We ran r2SCAN on an O atom (bonded to 1 Ga and 2 Zn; 3.88 Å from the defect) at an O vacancy holding one H (charge +1; as H on metal; the missing O was bonded to 2 In and 1 Ga; nearest metals Ga at 1.8 Å, In at 2.3 Å, In at 2.7 Å, Zn at 3.2 Å and In at 3.5 Å) in InGaZnO4 in a low-density amorphous state at 4.75 g/cm³ (remark: such values missed their lab check; a learned potential made the glass) and found that its ¹⁷O NMR quadrupolar coupling parameter C_Q is 3.74 MHz and its electric-field-gradient (EFG) asymmetry η is 0.28.